1. trigonal Al3 As2 Ga5 N6 [P3m1], S incorporated on the As sublattice (S_As) (next to 4 Ga), site fraction 1/6: MS1 (remark: doubtful: it includes the strain energy of another functional's geometry) substitution energy -2.24 eV
2. monoclinic As1 Nb1 P1 Ta1 [Pc], Ti incorporated on the Ta sublattice (Ti_Ta) (site 1 of 2), site fraction 1/8: HSE06 (remark: doubtful: it includes the strain energy of another functional's geometry) substitution energy -0.29 eV
3. monoclinic Ca2 La1 O6 Ta1 [C2/m]: HSE06 calculated band gap 4.96 eV
4. L12 PtNi3, (311)-oriented surface, t_film = 6.5 Å: PBEsol calculated band gap 0.00 eV
5. trigonal Ba1 Ge2 Y1 Zn2 [P-3m1], (11-20)-oriented surface, t_film = 8.5 Å: rev-vdW-DF2 (remark: doubtful: it includes the strain energy of another functional's geometry) surface energy 0.96 J/m2
6. hexagonal Ir1 P1 Zr1 [P-62m], (10-10)-oriented surface, t_film = 16.6 Å: PBEsol (remark: doubtful: the cell's symmetry or starting geometry may have kept it from a lower structure) work function 3.54 eV
7. orthorhombic As1 Ca2 H1 [Cmcm], Sc incorporated on the Ca sublattice (Sc_Ca) (12-fold site), site fraction 1/16: optB88-vdW (remark: doubtful: it includes the strain energy of another functional's geometry) substitution energy 0.62 eV
8. cubic Ag4 Pd1 Sr1 [F-43m], neutral Ag antisite on the Pd site (Ag_Pd), supercell size: 24 atoms: HSE06 density of states within about 0.4 eV of the Fermi level 0.244 states/eV per atom
9. orthorhombic Au2 Ga1 Sn2 [Cmc21]: BEEF-vdW density of states within about 0.4 eV of the Fermi level 0.292 states/eV per atom
10. trigonal Cd1 S4 Te2 Zn5 [P3m1], neutral Te antisite on the Zn site (Te_Zn) (site 4 of 5), relative to the pure elements, supercell of 36 atoms: LDA (remark: doubtful: it includes the strain energy of another functional's geometry) defect formation energy 2.57 eV
11. monoclinic Fe1 Ga1 Pt3 [C2/c], (001)-oriented surface, t_film = 8.7 Å: r²SCAN+rVV10 density of states within about 0.2 eV of the Fermi level 0.535 states/eV per atom, spin polarisation near the Fermi level -23.46 %, largest spin moment on one atom 3.543 μB
12. Mg4MnNi7 [Cmm2], close pair: HSE06 (remark: doubtful: it includes the strain energy of another functional's geometry) interaction energy of the pair (negative for attraction) 2.429 eV
13. triclinic Ca1 Mg3 N6 Nb2 [P1]: PBEsol energy of formation -1.17 eV/atom
14. monoclinic Mo2 Se3 Te1 [Pm], isolated sheet, 2L: LDA density of states within about 0.2 eV of the Fermi level 0.230 states/eV per atom
15. tetragonal In9 Mg2 Sn1 [P4/mmm], neutral In-site vacancy (V_In) (site 4 of 4), supercell size: 24 atoms: r2SCAN density of states within about 0.4 eV of the Fermi level 0.425 states/eV per atom
16. tetragonal Cu1 Fe1 O3 S1 Sr2 [P4/nmm], (100)-oriented surface, t_film = 9.6 Å: HSE03 (remark: doubtful: a reported test of magnetic order or of stability may not show what is said of it) net moment 0.62 μB/atom